ScBN2 (space group C2/m) by rev-vdW-DF2 → density of states within about 0.2 eV of the Fermi level 0.115 states/eV per atom
Ag3Sb (space group P-6m2), +2% equibiaxial strain in (0001), other strain components zero by vdW-DF2 (remark: doubtful) → density of states within about 0.2 eV of the Fermi level 0.412 states/eV per atom, mean Fermi velocity 8.453 10⁵ m/s
SmAgGa3 (space group I-4m2) by DFT (PBE) → density of states within about 0.2 eV of the Fermi level 1.807 states/eV per atom, spin polarisation near the Fermi level 81.31 %, largest spin moment on one atom 5.449 μB
Ga5CoSc (space group P4/mmm) by DFT (r2SCAN) → density of states within about 0.2 eV of the Fermi level 0.278 states/eV per atom